DFT results

At the r²SCAN level, a Ga atom (bonded to 4 O; 2.30 Å from the defect) at an O vacancy (charge +2; the missing O was bonded to 1 In, 2 Ga and 1 Zn; nearest metals Ga at 2.3 Å, In at 2.4 Å, Ga at 2.5 Å, Ga at 2.8 Å and Zn at 2.9 Å) in amorphous InGaZnO4 (remark: not checked against measurements; a learned potential made the glass; without the cell's charged background, about 0.2 eV higher per unit of positive charge; with the core hole its sign may differ) shows an initial-state Ga 1s binding-energy shift (relative to its element's mean in the defect-free film) of 0.57 eV and an initial-state Ga 1s binding-energy shift (relative to the same atom without the defect) of 0.43 eV.